Relaxed structures from a DFT study of H2O2 adsorbed on Rh(111) precovered with 11.9 O per nm²

They can include metastable forms and reference structures, such as a clean host or a free molecule. Learned potentials proposed many of the starting structures, and made any amorphous part.

A slab (H2O14Rh64), relaxed in rev-vdW-DF2 with the first 32 atoms held:
80
Lattice="10.7803 0 0 -5.3901 9.336 0 0 0 22.5" pbc="T T F"
Rh 0 1.556 6
Rh 2.695 1.556 6
Rh 5.39 1.556 6
Rh 8.085 1.556 6
Rh -1.347 3.89 6
Rh 1.347 3.89 6
Rh 4.043 3.89 6
Rh 6.738 3.89 6
Rh -2.695 6.224 6
Rh 0 6.224 6
Rh 2.695 6.224 6
Rh 5.39 6.224 6
Rh -4.043 8.558 6
Rh -1.348 8.558 6
Rh 1.348 8.558 6
Rh 4.043 8.558 6
Rh 1.347 0.778 8.2
Rh 4.043 0.778 8.2
Rh 6.738 0.778 8.2
Rh 9.433 0.778 8.2
Rh 0 3.112 8.2
Rh 2.695 3.112 8.2
Rh 5.39 3.112 8.2
Rh 8.085 3.112 8.2
Rh -1.347 5.446 8.2
Rh 1.347 5.446 8.2
Rh 4.043 5.446 8.2
Rh 6.738 5.446 8.2
Rh -2.695 7.78 8.2
Rh 0 7.78 8.2
Rh 2.695 7.78 8.2
Rh 5.39 7.78 8.2
Rh 2.697 4.663 10.334
Rh 1.338 7.007 10.33
Rh 4.044 7 10.344
Rh 2.698 0.001 10.432
Rh 5.383 0.003 10.37
Rh 8.085 0.011 10.382
Rh 1.353 2.329 10.372
Rh 4.045 2.327 10.371
Rh 6.747 2.335 10.389
Rh 9.428 2.336 10.389
Rh -0.009 4.661 10.38
Rh 5.405 4.658 10.383
Rh 8.087 4.66 10.389
Rh -4.036 7.003 10.37
Rh -1.354 7.008 10.368
Rh -5.384 9.335 10.372
Rh 2.695 6.224 12.533
Rh -0.016 1.568 12.574
Rh 5.4 1.566 12.582
Rh 1.36 3.94 12.552
Rh 4.021 3.933 12.565
Rh -2.699 6.215 12.582
Rh 0.035 6.223 12.552
Rh 5.341 6.234 12.582
Rh 1.373 8.526 12.565
Rh 4.014 8.521 12.573
Rh 8.079 1.515 12.819
Rh 2.689 1.592 12.837
Rh -1.313 3.921 12.825
Rh 6.684 3.926 12.823
Rh -4.079 8.547 12.838
Rh -1.315 8.545 12.834
O 4.149 0.845 13.932
O 1.23 0.85 13.931
O -1.253 2.282 13.927
O 6.636 2.287 13.932
O 2.683 3.29 13.894
O -2.703 4.785 13.934
O 0.149 4.762 13.881
O 5.232 4.756 13.885
O -2.696 7.659 13.93
O 0.151 7.687 13.895
O 5.251 7.711 13.889
O 2.69 9.176 13.882
O 2.544 6.413 14.737
H 1.62 6.659 14.986
H 2.699 4.544 15.229
O 2.881 5.386 15.724

A slab (H2O14Rh64), relaxed in rev-vdW-DF2 with the first 32 atoms held:
80
Lattice="10.7803 0 0 -5.3901 9.336 0 0 0 22.5" pbc="T T F"
Rh 0 1.556 6
Rh 2.695 1.556 6
Rh 5.39 1.556 6
Rh 8.085 1.556 6
Rh -1.347 3.89 6
Rh 1.347 3.89 6
Rh 4.043 3.89 6
Rh 6.738 3.89 6
Rh -2.695 6.224 6
Rh 0 6.224 6
Rh 2.695 6.224 6
Rh 5.39 6.224 6
Rh -4.043 8.558 6
Rh -1.348 8.558 6
Rh 1.348 8.558 6
Rh 4.043 8.558 6
Rh 1.347 0.778 8.2
Rh 4.043 0.778 8.2
Rh 6.738 0.778 8.2
Rh 9.433 0.778 8.2
Rh 0 3.112 8.2
Rh 2.695 3.112 8.2
Rh 5.39 3.112 8.2
Rh 8.085 3.112 8.2
Rh -1.347 5.446 8.2
Rh 1.347 5.446 8.2
Rh 4.043 5.446 8.2
Rh 6.738 5.446 8.2
Rh -2.695 7.78 8.2
Rh 0 7.78 8.2
Rh 2.695 7.78 8.2
Rh 5.39 7.78 8.2
Rh 6.744 2.33 10.349
Rh -1.341 6.998 10.349
Rh -5.383 9.333 10.349
Rh 5.378 0.007 10.373
Rh -1.337 2.333 10.387
Rh 1.336 2.34 10.372
Rh 4.049 2.326 10.389
Rh 0.007 4.66 10.385
Rh 2.701 4.664 10.35
Rh 5.4 4.667 10.386
Rh 8.076 4.673 10.376
Rh -4.034 6.993 10.39
Rh 1.356 7 10.388
Rh 4.03 7.01 10.374
Rh -2.685 9.333 10.387
Rh 2.701 9.328 10.387
Rh 2.72 1.542 12.61
Rh 5.347 1.539 12.639
Rh -0.004 1.6 12.629
Rh -1.322 3.873 12.603
Rh 1.305 3.872 12.638
Rh 6.726 3.938 12.634
Rh -2.742 6.207 12.637
Rh 5.412 6.211 12.608
Rh 2.688 6.27 12.641
Rh 1.372 8.546 12.608
Rh 4 8.541 12.639
Rh -1.354 8.602 12.638
Rh 8.06 1.569 12.716
Rh 4.017 3.904 12.719
Rh -0.02 6.239 12.712
Rh -4.066 8.572 12.719
O 8.095 3.178 13.846
O 6.692 0.732 13.854
O 1.362 0.841 13.854
O 9.45 0.77 13.863
O 2.649 3.064 13.852
O 5.406 3.104 13.855
O -1.39 5.399 13.864
O 1.363 5.438 13.855
O 4.06 5.511 13.854
O 5.343 7.734 13.854
O -2.679 7.767 13.855
O 0.018 7.842 13.853
O -0.12 3.044 15.53
H -1.045 4.692 15.633
H -0.612 2.226 15.758
O -0.844 4.02 16.328

A slab (H2O14Rh64), relaxed in rev-vdW-DF2 with the first 32 atoms held:
80
Lattice="10.7803 0 0 -5.3901 9.336 0 0 0 22.5" pbc="T T F"
Rh 0 1.556 6
Rh 2.695 1.556 6
Rh 5.39 1.556 6
Rh 8.085 1.556 6
Rh -1.347 3.89 6
Rh 1.347 3.89 6
Rh 4.043 3.89 6
Rh 6.738 3.89 6
Rh -2.695 6.224 6
Rh 0 6.224 6
Rh 2.695 6.224 6
Rh 5.39 6.224 6
Rh -4.043 8.558 6
Rh -1.348 8.558 6
Rh 1.348 8.558 6
Rh 4.043 8.558 6
Rh 1.347 0.778 8.2
Rh 4.043 0.778 8.2
Rh 6.738 0.778 8.2
Rh 9.433 0.778 8.2
Rh 0 3.112 8.2
Rh 2.695 3.112 8.2
Rh 5.39 3.112 8.2
Rh 8.085 3.112 8.2
Rh -1.347 5.446 8.2
Rh 1.347 5.446 8.2
Rh 4.043 5.446 8.2
Rh 6.738 5.446 8.2
Rh -2.695 7.78 8.2
Rh 0 7.78 8.2
Rh 2.695 7.78 8.2
Rh 5.39 7.78 8.2
Rh -0.001 0.005 10.373
Rh 2.695 0.002 10.386
Rh 5.404 0.009 10.366
Rh 8.074 0.009 10.364
Rh -1.348 2.346 10.353
Rh 1.351 2.33 10.378
Rh 4.045 2.347 10.353
Rh 6.743 2.333 10.418
Rh 0.003 4.67 10.388
Rh 2.697 4.669 10.388
Rh 5.39 4.655 10.373
Rh 8.087 4.657 10.372
Rh -4.042 6.999 10.377
Rh -1.354 7.003 10.379
Rh 1.348 6.993 10.363
Rh 4.054 7.001 10.372
Rh 0.025 1.507 12.598
Rh 2.664 1.506 12.608
Rh -2.72 6.295 12.579
Rh 5.398 6.294 12.577
Rh -4.049 8.557 12.582
Rh -1.401 8.559 12.578
Rh 1.341 8.637 12.632
Rh 4.076 8.554 12.555
Rh 5.392 1.51 12.664
Rh 8.073 1.503 12.663
Rh 1.341 3.877 12.693
Rh -0.015 6.261 12.704
Rh 2.691 6.253 12.697
Rh -1.372 3.875 12.783
Rh 4.056 3.874 12.79
Rh 6.731 3.921 12.786
O 3.97 0.712 13.849
O -0.039 7.877 13.836
O 2.727 7.872 13.831
O 9.525 0.689 13.863
O 0.034 3.01 13.863
O 2.648 3.013 13.866
O 5.411 3.022 13.915
O 8.059 3.017 13.909
O -1.431 5.547 13.86
O 1.341 5.456 13.861
O 4.111 5.55 13.86
O 6.727 5.631 13.881
O -4.19 8.766 14.779
H -5.122 8.966 15.035
H -3.973 6.886 15.217
O -3.801 7.719 15.73

A slab (H2O14Rh64), relaxed in rev-vdW-DF2 with the first 32 atoms held:
80
Lattice="10.7803 0 0 -5.3901 9.336 0 0 0 22.5" pbc="T T F"
Rh 0 1.556 6
Rh 2.695 1.556 6
Rh 5.39 1.556 6
Rh 8.085 1.556 6
Rh -1.347 3.89 6
Rh 1.347 3.89 6
Rh 4.043 3.89 6
Rh 6.738 3.89 6
Rh -2.695 6.224 6
Rh 0 6.224 6
Rh 2.695 6.224 6
Rh 5.39 6.224 6
Rh -4.043 8.558 6
Rh -1.348 8.558 6
Rh 1.348 8.558 6
Rh 4.043 8.558 6
Rh 1.347 0.778 8.2
Rh 4.043 0.778 8.2
Rh 6.738 0.778 8.2
Rh 9.433 0.778 8.2
Rh 0 3.112 8.2
Rh 2.695 3.112 8.2
Rh 5.39 3.112 8.2
Rh 8.085 3.112 8.2
Rh -1.347 5.446 8.2
Rh 1.347 5.446 8.2
Rh 4.043 5.446 8.2
Rh 6.738 5.446 8.2
Rh -2.695 7.78 8.2
Rh 0 7.78 8.2
Rh 2.695 7.78 8.2
Rh 5.39 7.78 8.2
Rh 6.744 2.33 10.349
Rh 2.702 4.664 10.349
Rh -5.383 9.332 10.349
Rh 5.379 0.006 10.372
Rh -1.335 2.331 10.391
Rh 1.337 2.34 10.374
Rh 4.048 2.325 10.388
Rh 0.006 4.661 10.387
Rh 5.4 4.667 10.387
Rh 8.074 4.675 10.372
Rh -4.037 6.995 10.387
Rh -1.341 7 10.351
Rh 1.358 7 10.388
Rh 4.03 7.008 10.373
Rh -2.685 9.333 10.386
Rh 2.701 9.327 10.389
Rh 2.721 1.545 12.599
Rh 5.35 1.541 12.631
Rh -0.008 1.604 12.638
Rh -1.324 3.876 12.609
Rh 1.304 3.874 12.637
Rh 6.732 3.934 12.635
Rh -2.738 6.201 12.636
Rh 5.413 6.208 12.608
Rh 2.688 6.269 12.639
Rh 1.373 8.543 12.608
Rh 4.001 8.54 12.637
Rh -1.354 8.606 12.637
Rh 8.062 1.568 12.723
Rh 4.018 3.905 12.725
Rh -0.025 6.237 12.721
Rh -4.068 8.568 12.712
O -2.681 7.763 13.848
O 6.689 0.729 13.856
O 1.371 0.837 13.865
O 9.453 0.768 13.856
O 2.644 3.063 13.851
O 5.412 3.104 13.852
O 8.103 3.175 13.854
O -1.394 5.397 13.855
O 1.363 5.436 13.856
O 4.06 5.511 13.855
O 5.346 7.733 13.853
O 0.019 7.844 13.861
O 4.086 0.758 15.504
H 2.208 0.592 15.589
H 4.704 0.018 15.687
O 2.911 0.291 16.215

A slab (H2O14Rh64), relaxed in rev-vdW-DF2 with the first 32 atoms held:
80
Lattice="10.7803 0 0 -5.3901 9.336 0 0 0 22.5" pbc="T T F"
Rh 0 1.556 6
Rh 2.695 1.556 6
Rh 5.39 1.556 6
Rh 8.085 1.556 6
Rh -1.347 3.89 6
Rh 1.347 3.89 6
Rh 4.043 3.89 6
Rh 6.738 3.89 6
Rh -2.695 6.224 6
Rh 0 6.224 6
Rh 2.695 6.224 6
Rh 5.39 6.224 6
Rh -4.043 8.558 6
Rh -1.348 8.558 6
Rh 1.348 8.558 6
Rh 4.043 8.558 6
Rh 1.347 0.778 8.2
Rh 4.043 0.778 8.2
Rh 6.738 0.778 8.2
Rh 9.433 0.778 8.2
Rh 0 3.112 8.2
Rh 2.695 3.112 8.2
Rh 5.39 3.112 8.2
Rh 8.085 3.112 8.2
Rh -1.347 5.446 8.2
Rh 1.347 5.446 8.2
Rh 4.043 5.446 8.2
Rh 6.738 5.446 8.2
Rh -2.695 7.78 8.2
Rh 0 7.78 8.2
Rh 2.695 7.78 8.2
Rh 5.39 7.78 8.2
Rh 5.401 0.001 10.373
Rh 10.775 0.002 10.377
Rh -1.343 2.34 10.375
Rh 1.364 2.344 10.363
Rh 4.034 2.343 10.365
Rh 6.742 2.337 10.382
Rh -2.689 4.664 10.38
Rh 0.003 4.682 10.354
Rh 2.696 4.665 10.417
Rh 5.39 4.679 10.352
Rh -4.04 7.004 10.387
Rh -1.346 7.004 10.388
Rh 1.346 6.989 10.373
Rh 4.045 6.99 10.372
Rh -2.693 9.327 10.363
Rh 2.696 9.333 10.378
Rh -0.051 1.552 12.552
Rh 2.69 1.637 12.63
Rh 5.432 1.554 12.573
Rh 8.086 1.551 12.582
Rh -1.387 3.839 12.602
Rh 6.757 3.841 12.607
Rh 1.357 8.626 12.584
Rh 4.012 8.623 12.587
Rh 1.35 3.841 12.665
Rh 4.026 3.843 12.655
Rh -2.705 6.213 12.692
Rh -4.058 8.593 12.702
Rh -1.35 8.591 12.699
Rh 0.009 6.207 12.788
Rh 5.364 6.211 12.788
Rh 2.684 6.259 12.789
O 1.304 0.879 13.829
O 4.071 0.872 13.836
O 5.454 3.044 13.848
O -0.095 3.031 13.868
O -1.398 5.343 13.863
O 6.771 5.348 13.867
O 1.363 5.351 13.913
O 4.012 5.354 13.911
O -2.703 7.791 13.86
O 0.066 7.881 13.865
O 5.309 7.882 13.861
O 2.683 7.957 13.876
O 8.024 1.605 14.806
H 7.489 0.829 15.093
H -0.965 2.077 15.253
O 9.26 1.312 15.554

A slab (H2O14Rh64), relaxed in rev-vdW-DF2 with the first 32 atoms held:
80
Lattice="10.7803 0 0 -5.3901 9.336 0 0 0 22.5" pbc="T T F"
Rh 0 1.556 6
Rh 2.695 1.556 6
Rh 5.39 1.556 6
Rh 8.085 1.556 6
Rh -1.347 3.89 6
Rh 1.347 3.89 6
Rh 4.043 3.89 6
Rh 6.738 3.89 6
Rh -2.695 6.224 6
Rh 0 6.224 6
Rh 2.695 6.224 6
Rh 5.39 6.224 6
Rh -4.043 8.558 6
Rh -1.348 8.558 6
Rh 1.348 8.558 6
Rh 4.043 8.558 6
Rh 1.347 0.778 8.2
Rh 4.043 0.778 8.2
Rh 6.738 0.778 8.2
Rh 9.433 0.778 8.2
Rh 0 3.112 8.2
Rh 2.695 3.112 8.2
Rh 5.39 3.112 8.2
Rh 8.085 3.112 8.2
Rh -1.347 5.446 8.2
Rh 1.347 5.446 8.2
Rh 4.043 5.446 8.2
Rh 6.738 5.446 8.2
Rh -2.695 7.78 8.2
Rh 0 7.78 8.2
Rh 2.695 7.78 8.2
Rh 5.39 7.78 8.2
Rh 6.738 6.997 10.34
Rh 0.005 9.329 10.347
Rh 2.689 9.327 10.343
Rh -1.347 2.336 10.386
Rh 1.35 2.335 10.377
Rh 4.047 2.337 10.381
Rh 6.738 2.33 10.379
Rh -2.687 4.662 10.373
Rh 0.01 4.674 10.372
Rh 2.684 4.674 10.373
Rh 5.381 4.667 10.372
Rh -1.343 7.006 10.392
Rh 1.35 7 10.429
Rh 4.039 7.003 10.387
Rh -2.693 9.331 10.383
Rh 5.391 9.332 10.381
Rh 5.4 1.616 12.609
Rh 8.07 1.615 12.605
Rh -1.427 3.904 12.6
Rh 4.094 3.887 12.579
Rh 6.722 3.865 12.562
Rh -2.775 6.233 12.593
Rh 5.46 6.235 12.582
Rh -4.046 8.476 12.602
Rh -1.357 8.569 12.608
Rh 4.044 8.569 12.614
Rh -0.004 1.543 12.683
Rh 2.683 1.542 12.685
Rh 1.333 3.905 12.745
Rh -0.063 6.233 12.787
Rh 2.734 6.231 12.772
Rh 1.342 8.601 12.92
O 1.342 0.663 13.841
O 4.074 0.793 13.819
O 9.394 0.792 13.83
O 2.79 3.121 13.845
O 6.738 0.998 13.92
O -0.116 3.119 13.852
O -1.535 5.417 13.869
O 4.225 5.404 13.87
O 1.342 5.458 13.917
O 6.72 6.989 13.935
O -0.143 7.808 13.94
O 2.826 7.798 13.934
O 6.817 3.893 14.792
H 7.261 3.044 15.025
H 5.07 4.502 15.26
O 5.581 3.71 15.572

A slab (O12Rh64), relaxed in rev-vdW-DF2 with the first 32 atoms held:
76
Lattice="10.7803 0 0 -5.3901 9.336 0 0 0 22.5" pbc="T T F"
Rh 0 1.556 6
Rh 2.695 1.556 6
Rh 5.39 1.556 6
Rh 8.085 1.556 6
Rh -1.347 3.89 6
Rh 1.347 3.89 6
Rh 4.043 3.89 6
Rh 6.738 3.89 6
Rh -2.695 6.224 6
Rh 0 6.224 6
Rh 2.695 6.224 6
Rh 5.39 6.224 6
Rh -4.043 8.558 6
Rh -1.348 8.558 6
Rh 1.348 8.558 6
Rh 4.043 8.558 6
Rh 1.347 0.778 8.2
Rh 4.043 0.778 8.2
Rh 6.738 0.778 8.2
Rh 9.433 0.778 8.2
Rh 0 3.112 8.2
Rh 2.695 3.112 8.2
Rh 5.39 3.112 8.2
Rh 8.085 3.112 8.2
Rh -1.347 5.446 8.2
Rh 1.347 5.446 8.2
Rh 4.043 5.446 8.2
Rh 6.738 5.446 8.2
Rh -2.695 7.78 8.2
Rh 0 7.78 8.2
Rh 2.695 7.78 8.2
Rh 5.39 7.78 8.2
Rh -4.041 6.999 10.34
Rh 2.69 9.327 10.348
Rh -1.345 2.335 10.387
Rh 1.351 2.335 10.376
Rh 4.046 2.336 10.383
Rh 6.739 2.327 10.365
Rh -2.683 4.665 10.361
Rh 0.012 4.674 10.376
Rh 2.684 4.673 10.377
Rh 5.378 4.669 10.364
Rh -1.343 7.005 10.393
Rh 1.349 6.999 10.426
Rh 4.038 7.003 10.387
Rh -2.693 9.331 10.382
Rh 0.005 9.329 10.351
Rh 5.392 9.331 10.38
Rh 6.731 3.871 12.491
Rh 5.402 1.629 12.625
Rh 8.065 1.626 12.627
Rh -1.434 3.902 12.612
Rh 4.111 3.896 12.611
Rh -2.781 6.226 12.6
Rh 5.459 6.226 12.6
Rh -4.046 8.473 12.599
Rh -1.359 8.571 12.608
Rh 4.045 8.572 12.617
Rh -0.007 1.545 12.682
Rh 2.687 1.546 12.684
Rh 1.337 3.907 12.743
Rh -0.067 6.231 12.781
Rh 2.742 6.227 12.768
Rh 1.339 8.6 12.897
O 1.342 0.664 13.835
O 4.073 0.795 13.823
O 9.395 0.794 13.83
O -0.112 3.12 13.849
O 2.789 3.12 13.85
O 6.732 0.983 13.915
O -1.538 5.415 13.877
O 4.214 5.411 13.872
O 1.342 5.46 13.911
O 6.726 6.997 13.939
O -0.139 7.808 13.931
O 2.82 7.803 13.927
